Computed values

crystal	space group	case	functional	remark	result
SnIn4Te7	P-3m1	-	LDA	-	formation energy from the elements -0.25 eV atom⁻¹
La2Ir2Ni	Immm	biaxial ε_∥ = +1.5%, (001) plane	v2-sregTM	-	theoretical band-gap energy 0.00 eV
Nb11Os	Immm	6 GPa	HSE06	-	theoretical band-gap energy 0.00 eV
In2GaAlTe4	C2	-	HSE06	-	theoretical minimum vertical band gap 1.395 eV
LiAgF2	P63/mmc	-	PBEsol+D3(BJ)	doubtful: it includes the strain energy of another functional's geometry	formation energy from the elements -1.92 eV atom⁻¹
MgSrNF	R3m	-	HSE06	-	volumetric mass density 3.191 g/cm³; mean nearest-neighbour distance 2.277 Å; length of lattice vector a 3.547 Å; Mg-site bond length averaged over the 3 nearest neighbours 2.149 Å
mercurous bromide	I4/mmm	-	PBEsol+D3(BJ)	-	theoretical band-gap energy 1.36 eV
MgLaNi2P2	P-3m1	biaxial ε_∥ = -1.5%, (11-20) plane	MACE-MPA-0 (machine-learned potential)	-	average volume per atom 16.2 A^3/atom